Simulation summary

At the DD-RSH-CAM level, O incorporated on the P sublattice in defect zinc-blende Si<sub>3</sub>P<sub>4</sub> shows a transition level ε(+1/0) measured from the VBM of 0.58 eV, a transition level ε(+1/0) measured down from the CBM of 0.34 eV, a transition level ε(0/−1) measured from the VBM of 0.85 eV and a transition level ε(0/−1) measured down from the CBM of 0.07 eV.